Simulation summary

Q: What does r2SCAN give for CaSF [C2/m, no. 12] (remark: doubtful)?
A: The hole mass (harmonic mean over directions) is 1.155 m_e.

Task: estimate the PBEsol result for ScGa2AlN4 [Amm2, no. 38] (+1.5% strain along [100], no Poisson relaxation).
Answer: energy relative to the unstrained cell 2.267 meV/atom and uniaxial stress, positive in tension 4.528 GPa

Task: estimate the optB88-vdW result for Pb2CdS3 [Immm, no. 71].
Answer: computed smallest direct gap 1.316 eV

Q: What does MS0 give for IrCuAl4 [C2/m, no. 12]?
A: The density of states within about 0.2 eV of the Fermi level is 0.286 states/eV per atom.

Task: estimate the PBEsol result for CuAgAl2O4 [P-3m1, no. 164] (superlattice, 2/2 stacking).
Answer: formation energy -2.11 eV per atom

Task: estimate the PET-MAD-S 1.6 (machine-learned potential) result for HfZr2Rh6Ga3 [Immm].
Answer: volume 15.6 Å³ per atom

Q: What does r2SCAN give for Al2RuGa3 [R-3m, no. 166] (same cell size and shape as Mg2RuGa3)?
A: The computed band gap is 0.00 eV.

Q: What does PET-MAD-S 1.6 (machine-learned potential) give for VRh3 [Pm-3m, no. 221] ([001] axis strained uniaxially by +1.2%)?
A: The energy relative to the unstrained cell is 1.721 meV/atom and the uniaxial stress, positive in tension is 3.381 GPa.

Task: estimate the HSE06 result for AgCd2AlTe4 [I-42m, no. 121] ((001) biaxial strain, ε = +1.5%).
Answer: volume 33.4 Å³ per atom

Q: What does WC give for LuCuSi [P63mc, no. 186] ((0001)-plane biaxial strain: +3%, cell clamped out of plane)?
A: The density of states within about 0.2 eV of the Fermi level is 0.169 states/eV per atom, the energy relative to the unstrained cell is 26.52 meV/atom and the mean in-plane stress, positive in tension is 7.819 GPa.

Task: estimate the PBEsol result for Ga2Al4N5P [P3m1, no. 156].
Answer: lowest optical phonon at the zone centre (negative if imaginary) 68.61 cm⁻¹

Task: estimate the HSE06 result for cubic perovskite SrWO3.
Answer: computed band gap 0.00 eV

Task: estimate the PBEsol result for TiNb2B4 [Immm].
Answer: formation energy -0.95 eV per atom

Q: What does HSE06 give for NiMoO3 [R-3, no. 148] ((0001) biaxial strain, ε = +1%) (remark: doubtful: the run may have ended in a false, metastable or unconverged electronic or spin state)?
A: The computed band gap is 0.00 eV.

Task: estimate the SOGGA11 result for FeIn [Cmmm, no. 65].
Answer: volume 19.3 Å³ per atom

Q: What does GFN1-xTB (tight binding) give for 3R-niobium(IV) sulfide ((0001) biaxial strain, ε = +1%) (remark: doubtful: it relaxed to a cell whose proportions differ from the given one's by over 8%)?
A: The density of states within about 0.2 eV of the Fermi level is 1.465 states/eV per atom, the mean Fermi velocity is 1.112 10⁵ m/s, the energy relative to the unstrained cell is 1.880 meV/atom and the mean in-plane stress, positive in tension is 1.355 GPa.

Q: What does LDA give for AsTe2 [C2/m, no. 12]?
A: The lowest optical phonon at the zone centre (negative if imaginary) is 46.96 cm⁻¹.

Q: What does PBEsol give for Sn2HfO4 [P42/mbc, no. 135]?
A: The lowest optical phonon at the zone centre (negative if imaginary) is 42.02 cm⁻¹, the mean electronic relative permittivity is 5.503, the long-wavelength refractive index (mean over directions) is 2.346 and the birefringence (extraordinary less ordinary index) is 0.068.

Task: estimate the r2SCAN result for MgHfPd2 [Fm-3m, no. 225] ((111)-plane biaxial strain: +3%, cell clamped out of plane).
Answer: mean distance to the nearest neighbour 2.801 Å, shortest distance from Mg to its first shell of neighbours 2.798 Å and longest distance from Mg to its first shell of neighbours 2.882 Å

Q: What does r2SCAN+rVV10 give for TiV2MoO6 [R3] (-1.2% biaxial strain in the (11-20) plane) (remark: doubtful)?
A: The net magnetic moment is 0.20 μB per atom.

Q: What does PBEsol give for Cd2Cu4S3Se3 [P3m1, no. 156] (remark: without LO-TO splitting)?
A: The highest zone-center phonon frequency is 307 cm⁻¹.

Task: estimate the HISS result for Sn3NbGa2N2 [P3m1, no. 156].
Answer: volume 19.2 Å³ per atom

Q: What does vdW-DF3-opt2 give for CuGaSTe [I212121, no. 24]?
A: The formation energy is -0.39 eV per atom.

Task: estimate the r2SCAN+rVV10 result for tin dibromide [C2/m, no. 12] (pressurized to 2 GPa).
Answer: lattice constant a 12.69 Å, lattice constant b 4.221 Å, lattice constant c 9.752 Å, density 5.319 g/cm³, mean distance to the nearest neighbour 2.869 Å and shortest distance from Sn to its first shell of neighbours 2.797 Å
In the lab, SnBr2 (Pnma) at ambient pressure shows a density of 4.923 g/cm³.